Computed values

* Zr3Al3C5 (P63/mmc), geometry optimized at the r²SCAN level: r2SCAN + spin-orbit coupling + Boltzmann transport with a constant mean free path (remark: the same calculation in r2SCAN missed its lab check; so anisotropic that a polycrystal's value can lie far from the mean; numerically unsure, as it hardly conducts in one direction) ordinary weak-field Hall coefficient at 295 K (negative if electron-like) (field along a) -4.75 ×10⁻¹⁰ m³/C, ordinary weak-field Hall coefficient at 295 K (negative if electron-like) (field along c) -6.34 ×10⁻¹⁰ m³/C, ordinary weak-field Hall coefficient at 295 K (negative if electron-like) (averaged over directions) -5.28 ×10⁻¹⁰ m³/C
* LaPdSn2 (Cmcm), r²SCAN geometry, a < c < b setting: r2SCAN + Boltzmann transport with a constant relaxation time (remark: this method missed its lab check on Hall coefficients for a constant mean free path; a component's sign depends on the scattering that is assumed; so anisotropic that a polycrystal's value can lie far from the mean) ordinary weak-field Hall coefficient at 295 K (negative if electron-like) (field along a) 7.17 ×10⁻¹⁰ m³/C, ordinary weak-field Hall coefficient at 295 K (negative if electron-like) (field along b) 1.02 ×10⁻¹⁰ m³/C, ordinary weak-field Hall coefficient at 295 K (negative if electron-like) (field along c) 1.32 ×10⁻¹⁰ m³/C, ordinary weak-field Hall coefficient at 295 K (negative if electron-like) (averaged over directions) 3.17 ×10⁻¹⁰ m³/C
* La2MgCu2 (P4/mbm), r2SCAN structure: PBEsol + Boltzmann transport with a constant mean free path (remark: the same calculation in r2SCAN missed its lab check) ordinary weak-field Hall coefficient at 295 K (negative if electron-like) (field along a) -1.06 ×10⁻¹⁰ m³/C, ordinary weak-field Hall coefficient at 295 K (negative if electron-like) (field along c) -3.17 ×10⁻¹⁰ m³/C, ordinary weak-field Hall coefficient at 295 K (negative if electron-like) (averaged over directions) -1.76 ×10⁻¹⁰ m³/C
* hexagonal ZrRuAs, geometry optimized at the r²SCAN level: PBEsol + Boltzmann transport with a constant relaxation time (remark: the same calculation in r2SCAN missed its lab check on Hall coefficients for a constant mean free path; so anisotropic that a polycrystal's value can lie far from the mean) ordinary weak-field Hall coefficient at 295 K (negative if electron-like) (field along a) -0.635 ×10⁻¹⁰ m³/C, ordinary weak-field Hall coefficient at 295 K (negative if electron-like) (field along c) 20.8 ×10⁻¹⁰ m³/C, ordinary weak-field Hall coefficient at 295 K (negative if electron-like) (averaged over directions) 6.50 ×10⁻¹⁰ m³/C
* Li2Tl (Cmcm), r²SCAN geometry, a < c < b setting: PBEsol + Boltzmann transport with a constant mean free path (remark: the same calculation in r2SCAN missed its lab check) ordinary weak-field Hall coefficient at 295 K (negative if electron-like) (field along a) 2.59 ×10⁻¹⁰ m³/C, ordinary weak-field Hall coefficient at 295 K (negative if electron-like) (field along b) 1.82 ×10⁻¹⁰ m³/C, ordinary weak-field Hall coefficient at 295 K (negative if electron-like) (field along c) 0.943 ×10⁻¹⁰ m³/C, ordinary weak-field Hall coefficient at 295 K (negative if electron-like) (averaged over directions) 1.78 ×10⁻¹⁰ m³/C
* Sn4P3 (R-3m): r2SCAN + Boltzmann transport with electron-phonon scattering (remark: this method missed its lab check on Hall coefficients for a constant mean free path) ordinary weak-field Hall coefficient at 295 K (negative if electron-like) (field along a) -2.74 ×10⁻¹⁰ m³/C, ordinary weak-field Hall coefficient at 295 K (negative if electron-like) (field along c) -2.23 ×10⁻¹⁰ m³/C, ordinary weak-field Hall coefficient at 295 K (negative if electron-like) (averaged over directions) -2.57 ×10⁻¹⁰ m³/C, phonon-limited Hall mobility at 295 K (from the means over directions) 12 cm²/(V s)
* Ti6Si2B (P-62m), geometry optimized at the r²SCAN level: LAK + Boltzmann transport with a constant relaxation time (remark: the same calculation in r2SCAN missed its lab check on Hall coefficients for a constant mean free path; so anisotropic that a polycrystal's value can lie far from the mean) ordinary weak-field Hall coefficient at 295 K (negative if electron-like) (field along a) 1.85 ×10⁻¹⁰ m³/C, ordinary weak-field Hall coefficient at 295 K (negative if electron-like) (field along c) 8.00 ×10⁻¹⁰ m³/C, ordinary weak-field Hall coefficient at 295 K (negative if electron-like) (averaged over directions) 3.90 ×10⁻¹⁰ m³/C
* LiCaGe2 (Pnma), r2SCAN-optimized geometry with lattice parameters b < a < c: HSE06 + Boltzmann transport with a constant mean free path (remark: the same calculation in r2SCAN missed its lab check; so anisotropic that a polycrystal's value can lie far from the mean) ordinary weak-field Hall coefficient at 295 K (negative if electron-like) (field along a) 4.51 ×10⁻¹⁰ m³/C, ordinary weak-field Hall coefficient at 295 K (negative if electron-like) (field along b) 11.5 ×10⁻¹⁰ m³/C, ordinary weak-field Hall coefficient at 295 K (negative if electron-like) (field along c) 6.88 ×10⁻¹⁰ m³/C, ordinary weak-field Hall coefficient at 295 K (negative if electron-like) (averaged over directions) 7.63 ×10⁻¹⁰ m³/C
* CaPdPb (Pnma), r2SCAN-optimized geometry with lattice parameters b < a < c: PBEsol + Boltzmann transport with a constant mean free path (remark: the same calculation in r2SCAN missed its lab check) ordinary weak-field Hall coefficient at 295 K (negative if electron-like) (field along a) 0.208 ×10⁻¹⁰ m³/C, ordinary weak-field Hall coefficient at 295 K (negative if electron-like) (field along b) -2.43 ×10⁻¹⁰ m³/C, ordinary weak-field Hall coefficient at 295 K (negative if electron-like) (field along c) -3.24 ×10⁻¹⁰ m³/C, ordinary weak-field Hall coefficient at 295 K (negative if electron-like) (averaged over directions) -1.82 ×10⁻¹⁰ m³/C
* Mo2GaC MAX phase (P63/mmc), geometry optimized at the r²SCAN level: r2SCAN + Boltzmann transport with a constant mean free path (remark: this method missed its lab check; the mean Hall coefficient's sign depends on the scattering that is assumed; the bands' parts of the mean Hall coefficient nearly cancel, so unequal scattering could change even its sign; so anisotropic that a polycrystal's value can lie far from the mean) ordinary weak-field Hall coefficient at 295 K (negative if electron-like) (field along a) -0.797 ×10⁻¹⁰ m³/C, ordinary weak-field Hall coefficient at 295 K (negative if electron-like) (field along c) 0.346 ×10⁻¹⁰ m³/C, ordinary weak-field Hall coefficient at 295 K (negative if electron-like) (averaged over directions) -0.416 ×10⁻¹⁰ m³/C
* LuAlSi (Cmcm), r²SCAN geometry, a < c < b setting: HSE06 + Boltzmann transport with a constant relaxation time (remark: the same calculation in r2SCAN missed its lab check on Hall coefficients for a constant mean free path; the mean Hall coefficient's sign depends on the scattering that is assumed; so anisotropic that a polycrystal's value can lie far from the mean) ordinary weak-field Hall coefficient at 295 K (negative if electron-like) (field along a) -2.15 ×10⁻¹⁰ m³/C, ordinary weak-field Hall coefficient at 295 K (negative if electron-like) (field along b) -3.21 ×10⁻¹⁰ m³/C, ordinary weak-field Hall coefficient at 295 K (negative if electron-like) (field along c) 4.01 ×10⁻¹⁰ m³/C, ordinary weak-field Hall coefficient at 295 K (negative if electron-like) (averaged over directions) -0.447 ×10⁻¹⁰ m³/C
* Nb3B3C (Cmcm), r2SCAN-optimized geometry with lattice parameters c < a < b: r2SCAN + spin-orbit coupling + Boltzmann transport with a constant mean free path (remark: the same calculation in r2SCAN missed its lab check; so anisotropic that a polycrystal's value can lie far from the mean) ordinary weak-field Hall coefficient at 295 K (negative if electron-like) (field along a) -5.32 ×10⁻¹⁰ m³/C, ordinary weak-field Hall coefficient at 295 K (negative if electron-like) (field along b) -1.40 ×10⁻¹⁰ m³/C, ordinary weak-field Hall coefficient at 295 K (negative if electron-like) (field along c) -5.24 ×10⁻¹⁰ m³/C, ordinary weak-field Hall coefficient at 295 K (negative if electron-like) (averaged over directions) -3.99 ×10⁻¹⁰ m³/C
* PdBe5 (F-43m), geometry optimized at the r²SCAN level: r2SCAN + spin-orbit coupling + Boltzmann transport with a constant mean free path (remark: the same calculation in r2SCAN missed its lab check) ordinary weak-field Hall coefficient at 295 K (negative if electron-like) 7.54 ×10⁻¹⁰ m³/C
* Nb5Te4 (I4/m), r2SCAN structure: HSE06 + Boltzmann transport with a constant mean free path (remark: the same calculation in r2SCAN missed its lab check; the mean Hall coefficient's sign depends on the scattering that is assumed) ordinary weak-field Hall coefficient at 295 K (negative if electron-like) (field along a) 0.551 ×10⁻¹⁰ m³/C, ordinary weak-field Hall coefficient at 295 K (negative if electron-like) (field along c) -0.375 ×10⁻¹⁰ m³/C, ordinary weak-field Hall coefficient at 295 K (negative if electron-like) (averaged over directions) 0.242 ×10⁻¹⁰ m³/C
* BaRhGe3 (I4mm), geometry optimized at the r²SCAN level: PBEsol + Boltzmann transport with a constant mean free path (remark: the same calculation in r2SCAN missed its lab check; a component's sign depends on the scattering that is assumed) ordinary weak-field Hall coefficient at 295 K (negative if electron-like) (field along a) -0.597 ×10⁻¹⁰ m³/C, ordinary weak-field Hall coefficient at 295 K (negative if electron-like) (field along c) 2.23 ×10⁻¹⁰ m³/C, ordinary weak-field Hall coefficient at 295 K (negative if electron-like) (averaged over directions) 0.345 ×10⁻¹⁰ m³/C
* CaNiGe (P4/nmm), geometry optimized at the r²SCAN level: r2SCAN + spin-orbit coupling + Boltzmann transport with a constant mean free path (remark: the same calculation in r2SCAN missed its lab check; so anisotropic that a polycrystal's value can lie far from the mean) ordinary weak-field Hall coefficient at 295 K (negative if electron-like) (field along a) 1.01 ×10⁻¹⁰ m³/C, ordinary weak-field Hall coefficient at 295 K (negative if electron-like) (field along c) 1.09 ×10⁻¹⁰ m³/C, ordinary weak-field Hall coefficient at 295 K (negative if electron-like) (averaged over directions) 1.04 ×10⁻¹⁰ m³/C
* NbVP (Pnma), r2SCAN-optimized geometry with lattice parameters b < a < c: r2SCAN + Boltzmann transport with a constant mean free path (remark: this method missed its lab check) ordinary weak-field Hall coefficient at 295 K (negative if electron-like) (field along a) -2.88 ×10⁻¹⁰ m³/C, ordinary weak-field Hall coefficient at 295 K (negative if electron-like) (field along b) -1.00 ×10⁻¹⁰ m³/C, ordinary weak-field Hall coefficient at 295 K (negative if electron-like) (field along c) -1.06 ×10⁻¹⁰ m³/C, ordinary weak-field Hall coefficient at 295 K (negative if electron-like) (averaged over directions) -1.65 ×10⁻¹⁰ m³/C
* anyuiite (AuPb2), geometry optimized at the r²SCAN level: HSE06 + Boltzmann transport with a constant relaxation time (remark: the same calculation in r2SCAN missed its lab check on Hall coefficients for a constant mean free path) ordinary weak-field Hall coefficient at 295 K (negative if electron-like) (field along a) -1.35 ×10⁻¹⁰ m³/C, ordinary weak-field Hall coefficient at 295 K (negative if electron-like) (field along c) 1.40 ×10⁻¹⁰ m³/C, ordinary weak-field Hall coefficient at 295 K (negative if electron-like) (averaged over directions) -0.433 ×10⁻¹⁰ m³/C
* LiRh2Ge (Fm-3m), geometry optimized at the r²SCAN level: PBEsol + Boltzmann transport with a constant mean free path (remark: the same calculation in r2SCAN missed its lab check) ordinary weak-field Hall coefficient at 295 K (negative if electron-like) 3.00 ×10⁻¹⁰ m³/C
* rutile PtO2, geometry optimized at the r²SCAN level: LAK + Boltzmann transport with a constant mean free path (remark: the same calculation in r2SCAN missed its lab check; it has a gap, or nearly one, in some functional, so may be no metal; the lattice has imaginary phonons at 295 K in one or more functionals; a component's sign depends on the scattering that is assumed) ordinary weak-field Hall coefficient at 295 K (negative if electron-like) (field along a) -42.1 ×10⁻¹⁰ m³/C, ordinary weak-field Hall coefficient at 295 K (negative if electron-like) (field along c) 1.50 ×10⁻¹⁰ m³/C, ordinary weak-field Hall coefficient at 295 K (negative if electron-like) (averaged over directions) -27.6 ×10⁻¹⁰ m³/C
* ScIr3B (Pm-3m), r2SCAN structure: r2SCAN + spin-orbit coupling + Boltzmann transport with a constant mean free path (remark: the same calculation in r2SCAN missed its lab check) ordinary weak-field Hall coefficient at 295 K (negative if electron-like) 0.462 ×10⁻¹⁰ m³/C
* YRhSi (Pnma), r2SCAN-optimized geometry with lattice parameters b < a < c: HSE06 + Boltzmann transport with a constant mean free path (remark: the same calculation in r2SCAN missed its lab check) ordinary weak-field Hall coefficient at 295 K (negative if electron-like) (field along a) 2.44 ×10⁻¹⁰ m³/C, ordinary weak-field Hall coefficient at 295 K (negative if electron-like) (field along b) 2.33 ×10⁻¹⁰ m³/C, ordinary weak-field Hall coefficient at 295 K (negative if electron-like) (field along c) -5.03 ×10⁻¹⁰ m³/C, ordinary weak-field Hall coefficient at 295 K (negative if electron-like) (averaged over directions) -0.086 ×10⁻¹⁰ m³/C
* hcp Hf, geometry optimized at the r²SCAN level: HSE06 + Boltzmann transport with a constant mean free path (remark: the same calculation in r2SCAN missed its lab check) ordinary weak-field Hall coefficient at 295 K (negative if electron-like) (field along a) -2.38 ×10⁻¹⁰ m³/C, ordinary weak-field Hall coefficient at 295 K (negative if electron-like) (field along c) -0.321 ×10⁻¹⁰ m³/C, ordinary weak-field Hall coefficient at 295 K (negative if electron-like) (averaged over directions) -1.69 ×10⁻¹⁰ m³/C
* La3Al (Pm-3m), geometry optimized at the r²SCAN level: r2SCAN + Boltzmann transport with a constant relaxation time (remark: this method missed its lab check on Hall coefficients for a constant mean free path; the lattice has imaginary phonons at 295 K in one or more functionals) ordinary weak-field Hall coefficient at 295 K (negative if electron-like) -0.788 ×10⁻¹⁰ m³/C
* gamma-ZrNiH3, r²SCAN geometry, a < c < b setting: r2SCAN + Boltzmann transport with a constant mean free path (remark: this method missed its lab check; a component's sign depends on the scattering that is assumed) ordinary weak-field Hall coefficient at 295 K (negative if electron-like) (field along a) -0.671 ×10⁻¹⁰ m³/C, ordinary weak-field Hall coefficient at 295 K (negative if electron-like) (field along b) 1.33 ×10⁻¹⁰ m³/C, ordinary weak-field Hall coefficient at 295 K (negative if electron-like) (field along c) 1.95 ×10⁻¹⁰ m³/C, ordinary weak-field Hall coefficient at 295 K (negative if electron-like) (averaged over directions) 0.870 ×10⁻¹⁰ m³/C
* Pd3TlH (Pm-3m), geometry optimized at the r²SCAN level: LAK + Boltzmann transport with a constant mean free path (remark: the same calculation in r2SCAN missed its lab check; the mean Hall coefficient's sign depends on the scattering that is assumed) ordinary weak-field Hall coefficient at 295 K (negative if electron-like) -1.20 ×10⁻¹⁰ m³/C
* Cu3AsS4 (P-43m), geometry optimized at the r²SCAN level: HSE06 + Boltzmann transport with a constant relaxation time (remark: the same calculation in r2SCAN missed its lab check on Hall coefficients for a constant mean free path; the mean Hall coefficient's sign depends on the scattering that is assumed) ordinary weak-field Hall coefficient at 295 K (negative if electron-like) -55.1 ×10⁻¹⁰ m³/C
* HfCuGa (P63/mmc), geometry optimized at the r²SCAN level: r2SCAN + Boltzmann transport with a constant relaxation time (remark: this method missed its lab check on Hall coefficients for a constant mean free path; the lattice has imaginary phonons at 295 K in one or more functionals) ordinary weak-field Hall coefficient at 295 K (negative if electron-like) (field along a) 0.260 ×10⁻¹⁰ m³/C, ordinary weak-field Hall coefficient at 295 K (negative if electron-like) (field along c) 5.19 ×10⁻¹⁰ m³/C, ordinary weak-field Hall coefficient at 295 K (negative if electron-like) (averaged over directions) 1.90 ×10⁻¹⁰ m³/C
* monoclinic WP2, b < c < a: r2SCAN + Boltzmann transport with electron-phonon scattering (remark: this method missed its lab check on Hall coefficients for a constant mean free path; so anisotropic that a polycrystal's value can lie far from the mean) ordinary weak-field Hall coefficient at 295 K (negative if electron-like) (averaged over directions) -4.17 ×10⁻¹⁰ m³/C, phonon-limited Hall mobility at 295 K (from the means over directions) 8.5 cm²/(V s)
* YCu2Sn2 (P4/nmm), geometry optimized at the r²SCAN level: HSE06 + Boltzmann transport with a constant mean free path (remark: the same calculation in r2SCAN missed its lab check) ordinary weak-field Hall coefficient at 295 K (negative if electron-like) (field along a) 1.70 ×10⁻¹⁰ m³/C, ordinary weak-field Hall coefficient at 295 K (negative if electron-like) (field along c) 3.03 ×10⁻¹⁰ m³/C, ordinary weak-field Hall coefficient at 295 K (negative if electron-like) (averaged over directions) 2.14 ×10⁻¹⁰ m³/C
* KCu4Se3 (P4/mmm), geometry optimized at the r²SCAN level: PBEsol + Boltzmann transport with a constant relaxation time (remark: the same calculation in r2SCAN missed its lab check on Hall coefficients for a constant mean free path; so anisotropic that a polycrystal's value can lie far from the mean) ordinary weak-field Hall coefficient at 295 K (negative if electron-like) (field along a) 11.8 ×10⁻¹⁰ m³/C, ordinary weak-field Hall coefficient at 295 K (negative if electron-like) (field along c) 2.11 ×10⁻¹⁰ m³/C, ordinary weak-field Hall coefficient at 295 K (negative if electron-like) (averaged over directions) 8.58 ×10⁻¹⁰ m³/C
* ZrPtGa (P-62c), geometry optimized at the r²SCAN level: HSE06 + Boltzmann transport with a constant mean free path (remark: the same calculation in r2SCAN missed its lab check; so anisotropic that a polycrystal's value can lie far from the mean) ordinary weak-field Hall coefficient at 295 K (negative if electron-like) (field along a) -6.25 ×10⁻¹⁰ m³/C, ordinary weak-field Hall coefficient at 295 K (negative if electron-like) (field along c) -25.1 ×10⁻¹⁰ m³/C, ordinary weak-field Hall coefficient at 295 K (negative if electron-like) (averaged over directions) -12.5 ×10⁻¹⁰ m³/C